Calculated properties

| compound | space group | system | theory | result |
|---|---|---|---|---|
| tetragonal GaZnCo₂Pt₂Hf₂ | P4̄m2 | pressure: 1.5 GPa | PBEsol+DMFT | largest lasting moment of a d shell in the paramagnet 0.914 μB; largest instantaneous moment of a d shell 1.563 μB; mass enhancement of the quasiparticles 2.791 |
| NiCu6 | C2/m | - | PBEsol+DMFT | largest lasting moment of a d shell in the paramagnet 0.150 μB; largest instantaneous moment of a d shell 0.969 μB; mass enhancement of the quasiparticles 1.293 |
| orthorhombic MnScSi | Pnma | at the lattice parameters of ScMnGe | PBEsol+DMFT | largest lasting moment of a d shell in the paramagnet 2.192 μB; largest instantaneous moment of a d shell 2.803 μB |
| Fe3Sn2 | R-3m | +3% uniaxial strain along [0001] | PBEsol+DMFT | largest lasting moment of a d shell in the paramagnet 1.571 μB; largest instantaneous moment of a d shell 2.207 μB; mass enhancement of the quasiparticles 3.901 |
| trigonal MnSe | P3̄m1 | +2% equibiaxial strain in (0001) | PBEsol+DMFT | largest lasting moment of a d shell in the paramagnet 4.775 μB; largest instantaneous moment of a d shell 4.798 μB |
| tetragonal SnNi₅S₂ | I4/mmm | at the lattice parameters of Ni₅GeS₂ | PBEsol+DMFT | largest lasting moment of a d shell in the paramagnet 0.091 μB; largest instantaneous moment of a d shell 1.024 μB; mass enhancement of the quasiparticles 1.361 |
| infinite-layer CuSrO₂ | P4/mmm | ε_[001] = +0.75%, uniaxial | PBEsol+DMFT | largest lasting moment of a d shell in the paramagnet 0.169 μB; largest instantaneous moment of a d shell 0.751 μB; mass enhancement of the quasiparticles 1.617 |
| cubic Ir₂MnGe | Fm3̄m | - | PBEsol+DMFT | largest lasting moment of a d shell in the paramagnet 3.784 μB; largest instantaneous moment of a d shell 3.903 μB |
| orthorhombic AlNiRhMn | Pmmm | - | PBEsol+DMFT | largest lasting moment of a d shell in the paramagnet 3.701 μB; largest instantaneous moment of a d shell 3.833 μB |
| TaNb | I41/amd | - | PBEsol+DMFT | largest lasting moment of a d shell in the paramagnet 0.125 μB; largest instantaneous moment of a d shell 1.734 μB; mass enhancement of the quasiparticles 1.058 |
| tetragonal V₂KS₂O | P4/mmm | +1.6% equibiaxial strain in (001) | PBEsol+DMFT | largest lasting moment of a d shell in the paramagnet 2.079 μB; largest instantaneous moment of a d shell 2.460 μB |
| rhombohedral Ti₂MgC | R3̄m | - | PBEsol+DMFT | largest lasting moment of a d shell in the paramagnet 0.078 μB; largest instantaneous moment of a d shell 1.589 μB; mass enhancement of the quasiparticles 1.105 |
| monoclinic MnGeSe₄ | C2/m | at the lattice parameters of MnGeS₄ | PBEsol+DMFT | largest lasting moment of a d shell in the paramagnet 3.223 μB; largest instantaneous moment of a d shell 3.467 μB |
| tetragonal NbHfPb₂O₆ | P4/mmm | P4/mmm atomic arrangement with 67% mixed pairs | PBEsol+DMFT | largest lasting moment of a d shell in the paramagnet 0.459 μB; largest instantaneous moment of a d shell 1.485 μB; mass enhancement of the quasiparticles 1.431 |
| YFeIn | C2/m | at 2 GPa | PBEsol+DMFT | largest lasting moment of a d shell in the paramagnet 0.644 μB; largest instantaneous moment of a d shell 1.865 μB; mass enhancement of the quasiparticles 1.767 |
| tetragonal Pt₂RhFe₅ | I4/mmm | - | PBEsol+DMFT | largest lasting moment of a d shell in the paramagnet 2.207 μB; largest instantaneous moment of a d shell 2.591 μB |
| tetragonal MoGd₂O₂ | I4/mmm | - | PBEsol+DMFT | largest lasting moment of a d shell in the paramagnet 4.083 μB; largest instantaneous moment of a d shell 4.196 μB |
| tetragonal Al₅RuSc | P4/mmm | - | PBEsol+DMFT | largest lasting moment of a d shell in the paramagnet 0.055 μB; largest instantaneous moment of a d shell 1.349 μB; mass enhancement of the quasiparticles 1.034 |
| orthorhombic Ga₅Co₂Ba | Immm | - | PBEsol+DMFT | largest lasting moment of a d shell in the paramagnet 0.155 μB; largest instantaneous moment of a d shell 1.373 μB; mass enhancement of the quasiparticles 1.241 |
| tetragonal InCoFe | I4mm | - | PBEsol+DMFT | largest lasting moment of a d shell in the paramagnet 2.184 μB; largest instantaneous moment of a d shell 2.507 μB |
| tetragonal AlCo₅Ti₄ | P4/mmm | - | PBEsol+DMFT | largest lasting moment of a d shell in the paramagnet 0.453 μB; largest instantaneous moment of a d shell 1.620 μB; mass enhancement of the quasiparticles 1.581 |
| trigonal RhSrNaF₆ | P312 | - | PBEsol+DMFT | largest lasting moment of a d shell in the paramagnet 0.014 μB; largest instantaneous moment of a d shell 0.780 μB |
| Co | Fm-3m | - | PBEsol+DMFT | largest lasting moment of a d shell in the paramagnet 0.623 μB; largest instantaneous moment of a d shell 1.581 μB; mass enhancement of the quasiparticles 2.000 |
| YRu2Li3 | P6/mmm | - | PBEsol+DMFT | largest lasting moment of a d shell in the paramagnet 0.284 μB; largest instantaneous moment of a d shell 1.488 μB; mass enhancement of the quasiparticles 1.315 |
| monoclinic NiPt₄Co₂Fe | P2/m | +0.5% equibiaxial strain in (100) | PBEsol+DMFT | largest lasting moment of a d shell in the paramagnet 2.650 μB; largest instantaneous moment of a d shell 2.870 μB |
| rhombohedral Mo₃Hf₂ | R3̄m | - | PBEsol+DMFT | largest lasting moment of a d shell in the paramagnet 0.108 μB; largest instantaneous moment of a d shell 1.760 μB; mass enhancement of the quasiparticles 1.074 |
| tetragonal Ga₄Fe₅Mn | P4/mmm | - | PBEsol+DMFT | largest lasting moment of a d shell in the paramagnet 2.158 μB; largest instantaneous moment of a d shell 2.727 μB |
| trigonal Sn₃NbSe₈ | P3m1 | - | PBEsol+DMFT | largest lasting moment of a d shell in the paramagnet 0.332 μB; largest instantaneous moment of a d shell 1.730 μB; mass enhancement of the quasiparticles 1.236 |
| Nb2MoS2Se4 | P3m1 | -1.2% uniaxial strain along [11-20] | PBEsol+DMFT | largest lasting moment of a d shell in the paramagnet 0.251 μB; largest instantaneous moment of a d shell 1.751 μB; mass enhancement of the quasiparticles 1.160 |
| hexagonal FeTa₆P₂ | P6̄2m | - | PBEsol+DMFT | largest lasting moment of a d shell in the paramagnet 0.169 μB; largest instantaneous moment of a d shell 1.723 μB; mass enhancement of the quasiparticles 1.058 |
| cubic Cu₃SrO₄ | Pm3̄n | - | PBEsol+DMFT | largest lasting moment of a d shell in the paramagnet 0.824 μB; largest instantaneous moment of a d shell 0.934 μB |
| hexagonal GaCuMn₄C₂ | P6̄m2 | - | PBEsol+DMFT | largest lasting moment of a d shell in the paramagnet 2.386 μB; largest instantaneous moment of a d shell 2.859 μB |